Calculated properties

| formula | space group | theory | remark | magnetic moment [μB/atom] | experiment |
|---|---|---|---|---|---|
| orthoferrite YbFeO3 | Pnma | r²SCAN+D4 | in its own antiferromagnetic order | 0.00 | saturation moment per atom = 0.009 μB (orthoferrite, in a saturating field, weak ferromagnetic moment of canted antiferromagnet) |